1. amorphous InGaZnO$_{4}$ quenched at 3 K/ps, O atom (bonded to 1 In and 3 Ga; 3.57 Å from the defect) at an O vacancy holding two H (charge 0; as two H on metals; the missing O was bonded to 3 In and 1 Zn; nearest metals Zn at 1.9 Å, In at 2.2 Å, In at 2.2 Å, In at 2.3 Å and Ga at 3.1 Å): HSE06 on r²SCAN geometries (remark: such values missed their lab check; a learned potential made the glass) ¹⁷O quadrupolar coupling constant C_Q -3.07 MHz